Formula	Method	Remark	Schottky barrier height for electrons [eV]	Schottky barrier height for holes [eV]
Ca₂ZnN₂ (110) covered by Sn (100)	r2SCAN+rVV10 with HSE06 band edges	this method failed a lab check: a barrier's change between two metals on one substrate	0.198	1.40
CaCO₃ (10-14) covered by Y₂BiO₂ (001)	r2SCAN+rVV10 with HSE06 band edges	this method failed a lab check: a barrier's change between two metals on one substrate	1.45	5.68
ZnTe (100) covered by NdS (100)	r2SCAN+rVV10 with HSE06 band edges	this method failed a lab check: a barrier's change between two metals on one substrate; 4f levels left out	0.787	1.25
Fm-3m Al(111) on R-3m RbHoO2(10-14)	r2SCAN+rVV10 with HSE06 band edges	this method failed a lab check: a barrier's change between two metals on one substrate; 4f levels left out	1.36	3.70
KO (111) covered by NbPd₃ (112)	r2SCAN+rVV10 with HSE06 band edges	this method failed a lab check: a barrier's change between two metals on one substrate	3.31	0.932
WSi2 on AlSb(110)	r2SCAN with HSE06 band edges	this method failed a lab check: a barrier's change between two contacts on one III–V crystal; this method failed a lab check: a barrier's change between two nitrides or other such compounds on Si or Ge	0.812	0.759
Ru on Ga2AsP(001)	r2SCAN with HSE06 band edges	this method failed a lab check: a barrier's change between two contacts on one III–V crystal; this method failed a lab check: a barrier's change between two nitrides or other such compounds on Si or Ge	1.05	0.760
R-3m Y2C(10-14) on I-42d CdSnAs2(110)	r2SCAN+rVV10 with HSE06 band edges	this method failed a lab check: a barrier's change between two metals on one substrate	-0.392	0.584